Simulation summary

## K2AgCuBr5 (Cmc21)
r2SCAN+U+rVV10 results
magnetization M: 0.00 μB per atom

## FeCo7 (Fmmm, orthorhombic)
r2SCAN meta-GGA results
magnetization M: 1.94 μB per atom

## Li2CoSn3O8 (R-3m, rhombohedral)
r2SCAN+U results
magnetization M: 0.00 μB per atom

## Nb2CrFe (P4/mmm)
r2SCAN meta-GGA results
magnetization M: 0.33 μB per atom

## Cs2CeTa2O7 (C2/m, monoclinic)
r2SCAN+U results
magnetization M: 0.10 μB per atom

## Mg14MnFeO16 (Pmmm, orthorhombic)
r2SCAN+U results
magnetization M: 0.00 μB per atom

## Zr2Ti5Co2Rh (P4/mbm)
r2SCAN meta-GGA results
magnetization M: 0.00 μB per atom

## Na2Cu2Si4O11 (P-1, triclinic)
r2SCAN meta-GGA results
magnetization M: 0.00 μB per atom

## NaOsO3 (Pnma)
r2SCAN meta-GGA results
magnetization M: 0.00 μB per atom

## Hg2PaBr4 (C2/m)
r2SCAN+rVV10 results
magnetization M: 0.00 μB per atom

## Tl3Mg2MnCl9 (P-3m1, trigonal)
r2SCAN+U+rVV10 results
magnetization M: 0.00 μB per atom

## Ca2RuN3 (Cmce, orthorhombic)
r2SCAN meta-GGA results
magnetization M: 0.00 μB per atom

## Sr3CoIrO6 (C2/c, monoclinic)
r2SCAN+U results
magnetization M: 0.36 μB per atom

## Fe6Zn2Ga (C2/m)
r2SCAN meta-GGA results
magnetization M: 1.68 μB per atom

## V5Ga4 (P63/mcm)
r2SCAN meta-GGA results
magnetization M: 0.00 μB per atom

## BaLaCrTiO6 (F-43m)
r2SCAN+U results
magnetization M: 0.00 μB per atom